HSE run on Pb2STe [#12] finished: ΔE relative to the I41/amd configuration = -32.65 meV atom⁻¹